With VASP (PBE, rigid bands), we obtain for H|Si5|H at +1.5% strain with 12×10¹² holes per cm² a bandgap Stark shift of -53 meV, a V$_{gate}$ of -1.23 V and a capacitance equivalent thickness of 1.86 nm.
With BEEF-vdW, we obtain for tetragonal YNbO4 (I41/a) a formation energy of -3.21 eV per atom.
With r²SCAN+rVV10, we obtain for the (321) surface of Sr3Ir4Sn4 (I-43m) a surface formation energy of 1.32 J m⁻².
Calculations on ordered K$_{0.5}$Li$_{0.5}$Ir$_{2}$Si$_{2}$ (P4/mmm) with PBE yield a formation energy of -0.58 eV per atom.
Calculations on tetragonal Pb$_{2}$CsCl$_{5}$ (I4/mcm) with r2SCAN yield a ρ of 4.82 g/cm3, a decomposition energy ΔE$_{d}$ (compound minus competing phases) of -12 meV atom⁻¹ and an E$_{coh}$ per atom of 3.25 eV per atom.
Calculations on Pt$_{2}$Ba$_{2}$H (P$\bar{6}$m2) with r2SCAN yield a min. optical phonon freq. (Γ point) of 56 cm⁻¹ and a frequency of the highest optical mode at q = 0 neglecting LO–TO splitting of 1618 cm⁻¹.
Calculations on Cu6ZnAl (Fm-3m) with r2SCAN yield a ρ of 8.21 g/cm3, a decomposition energy ΔE$_{d}$ (compound minus competing phases) of 5 meV atom⁻¹, an E$_{coh}$ per atom of 3.69 eV per atom and a DOS(E$_{F}$) of 0.32 per eV per atom.
With HSE06, we obtain for MgYI$_{5}$ (I4/m) a calculated direct band gap of 3.53 eV.
Calculations on InAs on Ga2In2PAs3 at +1.75% strain, cation first with our DFT code (r²SCAN) (remark: positive if it keeps its carrier in the second material) yield a VB offset of -0.0849 eV and a CB offset of -0.209 eV.
With r2SCAN, we obtain for Mo$_{2}$AlNaO$_{8}$ (C2/c) a magnetic moment of 0.00 μ_B/atom.
Calculations on InAsO$_{4}$ (I4$_{1}$/amd) with r²SCAN+rVV10 yield a formation energy of -1.62 eV per atom. When InAsO4 (phase not stated) is measured, the formation enthalpy is -233.8 kcal/mol (298 K).
With r2SCAN, we obtain for NbNiBa$_{2}$O$_{6}$ (Fm$\bar{3}$m) a ρ of 6.72 g/cm3, a decomposition energy ΔE$_{d}$ (compound minus competing phases) of 70 meV atom⁻¹, an E$_{coh}$ per atom of 5.86 eV per atom and a DOS(E$_{F}$) of 0.15 per eV per atom.
Calculations on RuNaAs (P4/nmm) with r²SCAN+rVV10 yield a formation energy of -0.47 eV per atom.
With our DFT code (PBE-D4), we obtain for Mg-ZIF (2-CH$_{3}$, 4-Cl, 5-Cl) an elastic modulus under isotropic strain of 9.25 GPa, a static dielectric constant (k value) of 2.26 and a largest included sphere diameter of 9.84 Å.
Calculations on ThAcTlN$_{2}$ (I4mm) with r2SCAN yield a volume per atom of 24.6 A^3/atom.
Calculations on Tl at the Pb position in PX-phase TiPbO$_{3}$ with the study of a defect (r²SCAN, against HSE06's band edges) yield a defect formation energy for a midgap Fermi level, minimized over the allowed atomic chemical potentials of 0.29 eV, a defect PL peak position of 0.99 eV and a classical capture barrier of 0.20 eV.
With r²SCAN+rVV10, we obtain for the (11$\bar{2}$0) surface of ScKSeS (P3m1) a surface formation energy of 0.69 J m⁻².
With PBE, we obtain for the (331) surface of AlPtLi$_{2}$ (F$\bar{4}$3m) a surface formation energy of 0.99 J m⁻².
With r2SCAN, we obtain for RbCu5S3 (Aem2) (no spin) a volume per atom of 16.8 A^3/atom.
With r2SCAN, we obtain for SiSb (P63/mmc) a calculated direct band gap of 1.62 eV.
Calculations on the (01-12) surface of BaTh2As3 (P-3m1) with r2SCAN yield a work function Φ of 2.91 eV.
Calculations on Si in Ge(001) under +1% strain exposed to I at Δμ_I = −0.39 eV with VASP (PBE) yield a surface energy γ of 0.691 J m⁻², a mean surface stress ⟨f⟩ of -0.552 N/m, a margin to a phase boundary of 0.063 eV and a segregation energy ΔE$_{seg}$ of -0.101 eV.
With r2SCAN, we obtain for Si: silicon with 2 B added and 4 Si removed, in charge state −1, structure 203e9a a total energy change from the initial state of -4.10 eV.
Calculations on cubic perovskite ZnKF$_{3}$ with r²SCAN+rVV10 yield a ρ of 4.10 g/cm3, a decomposition energy ΔE$_{d}$ (compound minus competing phases) of -25 meV atom⁻¹ and an E$_{coh}$ per atom of 3.93 eV per atom. As measured, it has a density of 4.02 g/cm³ (perovskite).